DFT results

Q: What does r2SCAN give for orthorhombic B4O7Sn (Pmn2_1)?
A: The field gradient Vzz (Sn) is -11.7 ×10²¹ V/m² and the field gradient's asymmetry (Sn) is 0.30.

Task: estimate the r2SCAN+rVV10 result for triclinic C11H17ClO3Pd (P-1).
Answer: field gradient Vzz (Cl) -12.1 ×10²¹ V/m², field gradient's asymmetry (Cl) 0.23, quadrupole coupling size (Cl) 23.9 MHz and highest NQR line (Cl) 12.1 MHz

Q: What does r2SCAN give for Ti4Fe2In5 (P2/m)?
A: The field gradient Vzz (Fe) is -3.40 ×10²¹ V/m² and the field gradient's asymmetry (Fe) is 0.23.

Task: estimate the r2SCAN result for NaCa2IO6 (P21/c).
Answer: field gradient Vzz (Na) -0.51 ×10²¹ V/m², field gradient's asymmetry (Na) 0.36, quadrupole coupling size (Na) 1.28 MHz, highest NQR line (Na) 0.653 MHz, field gradient Vzz (Ca) -2.62 ×10²¹ V/m² and field gradient's asymmetry (Ca) 0.80

Q: What does r2SCAN give for trigonal lanthanum rhodium telluride LaRhTe (P3m1)?
A: The field gradient Vzz (Te) is -16.6 ×10²¹ V/m² and the field gradient's asymmetry (Te) is 0.00.

Q: What does r2SCAN give for HfZrNiAs (P21/m)?
A: The field gradient Vzz (Hf) is -8.42 ×10²¹ V/m², the field gradient's asymmetry (Hf) is 0.56, the quadrupole coupling size (Hf) is 686 MHz, the highest NQR line (Hf) is 142 MHz, the field gradient Vzz (Zr) is -2.43 ×10²¹ V/m² and the field gradient's asymmetry (Zr) is 0.25.

Q: What does r2SCAN give for cubic francium osmium oxide FrOs2O6 (Fd-3m)?
A: The field gradient Vzz (Fr) is -8.98 ×10²¹ V/m², the field gradient's asymmetry (Fr) is 0.83, the field gradient Vzz (O) is 7.60 ×10²¹ V/m², the field gradient's asymmetry (O) is 0.39, the quadrupole coupling size (O) is 4.71 MHz and the highest NQR line (O) is 1.37 MHz.

Task: estimate the r2SCAN+U result for cubic strontium cobalt molybdenum oxide Sr2CoMoO6 (Fm-3m).
Answer: field gradient Vzz (O) 2.02 ×10²¹ V/m², field gradient's asymmetry (O) 0.13, quadrupole coupling size (O) 1.25 MHz and highest NQR line (O) 0.373 MHz

Task: estimate the r2SCAN result for orthorhombic barium calcium zirconium oxide BaCa2Zr2O7 (Imm2).
Answer: field gradient Vzz (Ba) -4.51 ×10²¹ V/m², field gradient's asymmetry (Ba) 0.32, quadrupole coupling size (Ba) 25.7 MHz, highest NQR line (Ba) 13.1 MHz, field gradient Vzz (Ca) 3.14 ×10²¹ V/m² and field gradient's asymmetry (Ca) 0.13

Q: What does r2SCAN give for orthorhombic calcium ruthenium boride Ca2RuB10 (Pbam)?
A: The field gradient Vzz (Ca) is 1.32 ×10²¹ V/m², the field gradient's asymmetry (Ca) is 0.02, the quadrupole coupling size (Ca) is 1.30 MHz, the highest NQR line (Ca) is 0.279 MHz, the field gradient Vzz (Ru) is -22.4 ×10²¹ V/m² and the field gradient's asymmetry (Ru) is 0.25.

Q: What does r2SCAN+rVV10 give for C8H14ClN3O4 (P-1)?
A: The field gradient Vzz (Cl) is 4.31 ×10²¹ V/m², the field gradient's asymmetry (Cl) is 0.37, the quadrupole coupling size (Cl) is 8.51 MHz and the highest NQR line (Cl) is 4.35 MHz.

Task: estimate the r2SCAN+rVV10 result for RbK2MgBr5 (Immm).
Answer: field gradient Vzz (Rb) 1.88 ×10²¹ V/m², field gradient's asymmetry (Rb) 0.68, quadrupole coupling size (Rb) 6.08 MHz, highest NQR line (Rb) 3.27 MHz, field gradient Vzz (K) -1.05 ×10²¹ V/m² and field gradient's asymmetry (K) 0.27

Q: What does r2SCAN give for orthorhombic lithium beryllium chloride Li2BeCl4 (Pnma)?
A: The field gradient Vzz (Be) is -0.071 ×10²¹ V/m², the field gradient's asymmetry (Be) is 0.46, the quadrupole coupling size (Be) is 0.091 MHz and the highest NQR line (Be) is 0.047 MHz.

Task: estimate the r2SCAN result for monoclinic AuCaO6Se2 (C2/c).
Answer: field gradient Vzz (Ca) -0.76 ×10²¹ V/m², field gradient's asymmetry (Ca) 0.08, quadrupole coupling size (Ca) 0.752 MHz, highest NQR line (Ca) 0.161 MHz, field gradient Vzz (Se) -35.3 ×10²¹ V/m² and field gradient's asymmetry (Se) 0.17

Task: estimate the r2SCAN result for rhombohedral Sc2Co2Zn15 intermetallic (R-3m).
Answer: field gradient Vzz (Sc) -0.33 ×10²¹ V/m², field gradient's asymmetry (Sc) 0.05, quadrupole coupling size (Sc) 1.75 MHz, highest NQR line (Sc) 0.375 MHz, field gradient Vzz (Co) 1.27 ×10²¹ V/m² and field gradient's asymmetry (Co) 0.30

Q: What does r2SCAN+rVV10 give for Ag6ReBr12 (R-3)?
A: The field gradient Vzz (Ag) is -4.50 ×10²¹ V/m², the field gradient's asymmetry (Ag) is 0.66, the field gradient Vzz (Re) is -0.23 ×10²¹ V/m², the field gradient's asymmetry (Re) is 0.00, the quadrupole coupling size (Re) is 10.9 MHz and the highest NQR line (Re) is 3.26 MHz.

Q: What does r2SCAN give for rhombohedral Mg2Pd4SnBi intermetallic (R-3m)?
A: The field gradient Vzz (Mg) is 0.28 ×10²¹ V/m², the field gradient's asymmetry (Mg) is 0.00, the quadrupole coupling size (Mg) is 1.35 MHz, the highest NQR line (Mg) is 0.404 MHz, the field gradient Vzz (Sn) is -2.69 ×10²¹ V/m² and the field gradient's asymmetry (Sn) is 0.00.

Q: What does r2SCAN give for monoclinic strontium gold phosphide Sr6Au3P (P2_1/c)?
A: The field gradient Vzz (P) is -0.72 ×10²¹ V/m² and the field gradient's asymmetry (P) is 0.70.

Q: What does r2SCAN+rVV10 give for Sn4SiSe6 (Cc)?
A: The field gradient Vzz (Si) is -1.46 ×10²¹ V/m² and the field gradient's asymmetry (Si) is 0.56.

Task: estimate the r2SCAN result for MnPtCu4 (C2/m).
Answer: field gradient Vzz (Mn) -3.17 ×10²¹ V/m², field gradient's asymmetry (Mn) 0.04, quadrupole coupling size (Mn) 25.3 MHz and highest NQR line (Mn) 7.59 MHz

Task: estimate the r2SCAN+rVV10 result for Li3TaSeS3 (R3m).
Answer: field gradient Vzz (Li) -0.048 ×10²¹ V/m², field gradient's asymmetry (Li) 0.27, quadrupole coupling size (Li) 0.047 MHz, highest NQR line (Li) 0.024 MHz, field gradient Vzz (Ta) 2.18 ×10²¹ V/m² and field gradient's asymmetry (Ta) 0.00

Q: What does r2SCAN give for hexagonal hafnium nickel antimonide HfNiSb (P-6m2)?
A: The field gradient Vzz (Hf) is -3.54 ×10²¹ V/m², the field gradient's asymmetry (Hf) is 0.00, the quadrupole coupling size (Hf) is 288 MHz, the highest NQR line (Hf) is 61.8 MHz, the field gradient Vzz (Ni) is -3.28 ×10²¹ V/m² and the field gradient's asymmetry (Ni) is 0.00.

Task: estimate the r2SCAN+rVV10 result for monoclinic indium gallium iodide In5GaI6 (C2/m).
Answer: field gradient Vzz (Ga) 0.71 ×10²¹ V/m², field gradient's asymmetry (Ga) 0.01, quadrupole coupling size (Ga) 2.96 MHz and highest NQR line (Ga) 1.48 MHz

Q: What does r2SCAN give for orthorhombic Zr5Co6Zn intermetallic (Immm)?
A: The field gradient Vzz (Zn) is -0.62 ×10²¹ V/m², the field gradient's asymmetry (Zn) is 0.42, the quadrupole coupling size (Zn) is 1.84 MHz and the highest NQR line (Zn) is 0.535 MHz.